PtRu6(1 0 0) surface [C2/m], 13.3 Å thick film by vdW-DF3-opt2 (remark: doubtful: it includes the strain energy of another functional's geometry) -> surface energy 3.08 J/m2
ZrSc2Mg2, (001) slab, thickness: approx. 11 Å, indexing: ordered cell, substitution: Hg for outermost Mg by PBEsol -> work function φ 4.09 eV
MoW2Ta [F-43m] by EAM (force field) -> Voigt–Reuss–Hill shear modulus 120.7 GPa, E_VRH 313.9 GPa, single-crystal elastic constant C11 411.8 GPa, single-crystal elastic constant C12 187.3 GPa, single-crystal elastic constant C44 126.7 GPa, Poisson's ratio ν_H in the Hill approximation 0.300
Al3IrRu2Sc3(10-10) surface [P-62m], 17.6 Å thick film by r2SCAN -> N(E) within ~0.2 eV of E_F 0.543 states/eV per atom
TiMnInS3 [Cmcm], neutral Mn antisite on the Ti site (MnTi), 36 atoms per supercell by LDA (remark: not the ground state) -> N(E) within ~0.4 eV of E_F 0.477 states/eV per atom, DOS spin polarization near E_F -34.43 %, net magnetic moment of the simulation cell (spin only) 28.62 μ_B, largest atomic spin magnetic moment 4.436 μ_B
NbLuLa2O7 [Ama2] by r2SCAN (remark: doubtful: the cell and its end members may not have kept one structure) -> E_mix (ref. La3NbO7 and Lu3NbO7, both Cmcm) -18.69 meV/atom
K2Ir2TeSe3 [Cm] by r2SCAN -> calculated density 7.075 g cm⁻³, avg. NN distance r_NN 2.720 Å, lattice parameter a 14.60 Å, b-axis lattice constant 3.944 Å, c-axis length 6.819 Å, lattice angle β of the conventional cell 98.60 °
ZnHgSSe [Pm], substitutional Sb impurity at the Zn site (SbZn) (site 1 of 3), substitution level 1/6 by HSE06 -> calculated max. energy gap near E_F 0.554 eV, calculated energy gap between occupied and unoccupied states 0.000 eV
chalcopyrite CuGaTe2 [I-42d], As substituting for Ga, 25% As by PBEsol -> calculated energy gap between occupied and unoccupied states 0.130 eV
Mg2HgZnTe4 [P3m1], (11-20) surface, 4.5 Å film by r2SCAN -> calculated bandgap energy 2.74 eV
Sn7Si9 [Cm], neutral missing Si atom (VSi) (site 4 of 9), in the silicon-rich limit, using a cell of 48 atoms by LDA (remark: doubtful: it includes the strain energy of another functional's geometry) -> defect formation energy -0.09 eV
BaSrSi [Pnma], (100) surface, 16.8 Å film by PBEsol -> surface energy 0.55 J/m2